Calculated properties

* TiNbFe4 in P-3m1, trigonal: DFT-PBEsol (remark: doubtful) lattice constant a 4.667 angstrom, cell parameter along the c axis 7.698 angstrom, crystallographic density Dx 8.329 g/cm^3, avg. NN distance rNN 2.438 angstrom, min. internuclear distance 2.277 angstrom